ωB97X-D3(BJ) predicts that the transition state of the gas-phase ligand exchange Ru(CH3)Cp(CO)2 + AlCl3 → RuCpCl(CO)2 + Al(CH3)Cl2 (on the singlet potential energy surface) has an abs(ν_imag) of 147 cm⁻¹ and a Hirshfeld partial charge summed over the first reactant's atoms of 0.47 e.
ωB97X-D3(BJ) predicts that the transition state of the gas-phase ligand metathesis of MoBr₄ with SiH(CH₃)₃ yielding MoHBr₃ and SiBr(CH₃)₃ (reaction path with spin multiplicity 3) has an abs(ν_imag) of 130 cm⁻¹, an internuclear distance R(Mo–Si) of the additional bond between the two reactant fragments of 2.97 Å, a Mayer bond order for the additional inter-reactant Mo-Si bond of 0.29, a Hirshfeld partial charge summed over the first reactant's atoms of -0.14 e and a net spin population on the first reactant fragment of 1.97.